{"formula": "SiO2(101) (α-cristobalite, 4.9 single silanols/nm²)", "case": "band of the O-H stretch of weakly hydrogen-bonded OH bonded to Si (one mode per cell) at the reacting site before the step O-HfBr3* + H2S → O-HfBr2(SH)* + HBr (earlier: HfBr4 binds at O-H and loses Br as HBr), cell area 1.6 nm²", "xc": "PBEsol", "remark": "not checked against measurements", "infrared intensity (per cell, field normal to the surface) [km/mol]": 150}